When MoS2Te2W (space group P-6m2) (under biaxial strain of +1.6% in the (10-10) plane) is calculated with DFT-LDA, the E(ε) − E(0) is 3.287 meV atom⁻¹ and the mean in-plane normal stress in the tension-positive convention is 1.803 GPa.

When AlGa5N6 (space group P31m) (under biaxial strain of +3% in the (0001) plane) is calculated with DFT (PBEsol), the E(ε) − E(0) is 25.18 meV atom⁻¹ and the mean in-plane normal stress in the tension-positive convention is 11.57 GPa.

We ran DFT (PBE) on Au2CuInSn4 (space group Pmn2_1) and found that its density of electronic states g(E) within roughly 0.4 eV on either side of the Fermi level is 0.391 states/eV per atom.

When Mn2PdNiSb2 (space group P-62m) is calculated with DFT (PBEsol), the magnetization M is 1.2 μB per atom.